Calculated properties

monoclinic Al2B5 (C2/m) | PET-MAD, harmonic, on a structure that the potential relaxed and DFT didn't | lowest Γ-point optical phonon frequency from a machine-learned potential (negative if imaginary) 263 cm^-1 | highest Γ-point phonon frequency without LO-TO splitting (machine-learning potential) 945 cm^-1 | MLIP-predicted frequency of the softest cell-doubling mode (negative for an unstable mode) 170 cm^-1 | imaginary soft-mode frequency from an ML potential (most negative value, 0 if none) 0 cm^-1 | upper limit of the phonon spectrum predicted by an ML potential 961 cm^-1 | mean phonon frequency ⟨ω⟩ (MLIP) 545 cm^-1
tetragonal BaNa2O4Si (I-42m) | HSE06 hybrid DFT | computed band gap 5.74 eV
Ag2RuCO2F6 (P-1) | HSE06, on the structure from r2SCAN, of the electrons alone, at long wavelengths | refractive index from the HSE06 hybrid functional 1.526 | optical birefringence from the HSE06 hybrid functional 0.200
cubic Gd3O6Ru (Ia-3) | r2SCAN meta-GGA (remark: the magnetic order is undecided) | net magnetization 0.60 μ_B/atom
cubic perovskite BaO3V, double counting: following, bands: r2scan, kelvin: 600 | r2SCAN+DMFT at 600 K, paramagnetic | DMFT gap in the paramagnetic phase 0.0 eV | largest dynamically screened local magnetic moment along a single axis in the paramagnetic phase (DMFT) 0.44 μB | maximum DMFT instantaneous local moment √⟨m_z²⟩ 1.57 μB
monoclinic PtSe2Sr (P21/c) | r2SCAN meta-GGA | crystal density 7.09 g/cm³ | E_coh 4.40 eV/atom
BaNi2Fe2N4 (P2) | r2SCAN meta-GGA | ΔHf -0.25 eV/atom
Cu2PtRuO5 (P-1) | r2SCAN meta-GGA | crystal density 8.28 g/cm³ | energy above the convex hull of competing phases 40 meV atom⁻¹ | E_coh 4.60 eV/atom | density of states at the Fermi level 0.11 per eV per atom
orthorhombic BaIn2 (Imma) | the RPA on formation and cohesion (on r2SCAN's orbitals) (remark: from fcc In) | formation energy from exact exchange plus RPA correlation (EXX+RPA) -0.57 eV/atom
K9Co7O16 (C2) | r2SCAN+U | G 17 GPa | Young's modulus of elasticity 45 GPa
orthorhombic CuGa2N5Si2 (Pna21) | r2SCAN meta-GGA | computed band gap 1.60 eV
monoclinic OSeTe (P21) | r2SCAN+rVV10 | crystal density 5.54 g/cm³ | energy above the convex hull of competing phases 25 meV atom⁻¹ | E_coh 3.23 eV/atom
triclinic Ag2CF5MnO2(001) surface (P-1) | r2SCAN meta-GGA | surface energy σ 0.11 J/m2
monoclinic GeLaO6P (Pc) | r2SCAN+rVV10 | average volume per atom 11.5 Å³ per atom
rhombohedral Os3Ta2ZnZr2 (R-3m) | r2SCAN meta-GGA | ΔHf -0.38 eV/atom
ScNb3Fe8 (P3m1), double counting: fixed, bands: pbesol, kelvin: 600 | PBEsol+DMFT at 600 K with a fixed double counting, paramagnetic | DMFT gap in the paramagnetic phase 0.0 eV | ratio of the DMFT effective mass to the band mass 1.99 | DMFT Sommerfeld coefficient per mole of formula units 106.9 mJ/(mol K²) | largest dynamically screened local magnetic moment along a single axis in the paramagnetic phase (DMFT) 0.89 μB | maximum DMFT instantaneous local moment √⟨m_z²⟩ 2.03 μB
triclinic Al2NbO5 (P-1) | r2SCAN+rVV10 | crystal density 4.37 g/cm³ | energy above the convex hull of competing phases 55 meV atom⁻¹ | E_coh 6.68 eV/atom
YZr2NbO8 (Fmm2) | r2SCAN meta-GGA | ΔHf -3.57 eV/atom
orthorhombic As8CdGa6Ge(112) surface (Imm2) | r2SCAN meta-GGA | surface energy σ 0.64 J/m2
orthorhombic Ca2GaN3Sn (Pnma) | HSE06 hybrid DFT | computed band gap 2.49 eV
cubic CrGe4 (Im-3m) | r2SCAN meta-GGA | ΔHf 0.28 eV/atom
In2Cr2O7 (Cc) | r2SCAN meta-GGA | G 69 GPa | Young's modulus of elasticity 184 GPa
rhombohedral Ba6HfNi3O18OsSc (R3m) | r2SCAN meta-GGA | crystal density 7.12 g/cm³ | energy above the convex hull of competing phases 23 meV atom⁻¹ | E_coh 5.69 eV/atom
orthorhombic CoNi5Si3 (Pnma) | r2SCAN meta-GGA | G 91.5 GPa | Young's modulus of elasticity 241 GPa
monoclinic Cr2NiS4 (C2/m) | r2SCAN meta-GGA | computed band gap 0.48 eV
Ge2WO7 (P-1) | r2SCAN+rVV10 | energy above the convex hull of competing phases 33 meV atom⁻¹
monoclinic Bi2S5 (P21) | r2SCAN+rVV10 | average volume per atom 25.8 Å³ per atom
orthorhombic In2PbS4 (Pnma) | the RPA on formation and cohesion (on r2SCAN's orbitals) | cohesive energy in the random-phase approximation 3.43 eV/atom
monoclinic MoO6Tl2 (C2/c) | r2SCAN meta-GGA | average volume per atom 13.1 Å³ per atom
triclinic CaGa2Te6W (P-1) | r2SCAN meta-GGA | average volume per atom 33.0 Å³ per atom
orthorhombic BaMnSbSe4 (Pnma) | r2SCAN meta-GGA | net magnetization 0.57 μ_B/atom
Ru2O5 (Cmmm) | r2SCAN meta-GGA | crystal density 5.31 g/cm³ | energy above the convex hull of competing phases 107 meV atom⁻¹ | E_coh 4.75 eV/atom | density of states at the Fermi level 0.38 per eV per atom